Q: What does PBEsol give for tetragonal Pb2Mn (I4/mcm, No. 140) (+3% shear strain between [110] and [001])?
A: The lowest optical phonon at the zone centre (negative if imaginary) is 51.95 cm⁻¹.

Task: estimate the PET-OMAD-S (machine-learned potential) result for hexagonal Ag4PdSr (P-6m2, No. 187) (-2% biaxial strain in the (10-10) plane).
Answer: volume 19.7 Å³/atom

Task: estimate the PBEsol result for tetragonal HfBa2Se4 (I4/mmm, No. 139) (remark: without LO-TO splitting).
Answer: highest zone-center phonon 244 cm-1

Q: What does HISS+SOC give for β-HfNCl?
A: The theoretical band gap is 3.83 eV.
Experimentally, it has a band gap of 3.5 eV (β, indirect, approximate).

Task: estimate the MACE-MPA-0 (machine-learned potential) result for hexagonal SnCoIn2 (P63/mmc, No. 194).
Answer: volume 20.6 Å³/atom

Q: What does PBEsol give for orthorhombic Li2NaF3 (Immm, No. 71)?
A: The lowest optical phonon at the zone centre (negative if imaginary) is 23.13 cm⁻¹, the mean electronic relative permittivity is 1.972 and the long-wavelength refractive index (mean over directions) is 1.405.

Q: What does HSE12s give for Al5PAs2Sb2 (Imm2)?
A: The volume is 24.7 Å³/atom.

Q: What does SevenNet-0 (machine-learned potential) give for rhombohedral InAuGe2O6 (R3, No. 146) (remark: without LO-TO splitting)?
A: The highest zone-center phonon is 647 cm-1.

Q: What does r2SCAN+SOC give for tetragonal Al3Ag2 (I4/mmm, No. 139)?
A: The density of states within about 0.2 eV of the Fermi level is 0.227 states/eV per atom.

Task: estimate the MACE-MPA-0 (machine-learned potential) result for tetragonal IrLaSiP (P4/nmm, No. 129).
Answer: shear modulus (Hill average) 62.36 GPa, Young's modulus (Hill average) 156.7 GPa, elastic constant C11 197.6 GPa, elastic constant C12 94.51 GPa, elastic constant C13 44.22 GPa and elastic constant C33 206.3 GPa

Task: estimate the PBEsol result for 2H-InAs (+1.6% uniaxial strain along [0001]).
Answer: lowest optical phonon at the zone centre (negative if imaginary) 39.99 cm⁻¹

Task: estimate the r²SCAN result for tetragonal Pd5CuTi2 (I4/mmm, No. 139) (-1.2% biaxial strain in the (001) plane).
Answer: volume 14.4 Å³/atom